an O vacancy near the interface of HfO2 on Ge(001), 1.1 Å into the amorphous HfO2 from interface 2, the lower (001) face of Ge against HfO2, at a site bonded to 1 Ge + 1 Hf | HISS (remark: one site in one model; shallow levels aren't counted; includes a wider rearrangement of the stack; a nearby site is lower; a lower state of another sort isn't counted) | most stable charge state over the full Ge bandgap 0.00 e
a regular Ge-Ge bond with added H near the interface of GeO2 on Ge(001) (model 2), 0.0 Å into the Ge from interface 1 | DFT-HSE06 (remark: one site in one model; shallow levels aren't counted; the passivant doesn't stay bonded at the defect) | most stable charge state over the full Ge bandgap 1 e
H interstitial close to the Ge(001)/Al2O3 interface, 0.5 Å into the amorphous Al2O3 from interface 2, the lower (001) face of Ge against Al2O3, bonded to 1 O at charge +1, bonded to 1 O at charge -1 | DFT-r2SCAN (remark: one site in one model; shallow levels aren't counted) | most stable charge state over the full Ge bandgap 1 e
interstitial H near the interface of pseudomorphic Ge on Si(001), 5.8 Å into the Ge from interface 1, bonded to 2 Ge at charge +1, bonded to 1 Ge at charge -1 | DFT-r2SCAN (remark: one site in one model; shallow levels aren't counted) | most stable charge state over the full Ge bandgap -1 e